Calculated properties

| formula | symmetry | method | remark | calculated lowest direct bandgap [eV] |
|---|---|---|---|---|
| Nd<sub>2</sub>Ti<sub>3</sub>O<sub>8</sub>Cl<sub>2</sub> | Pbcn | DFT-HSE06 | 4f levels left out | 4.66 |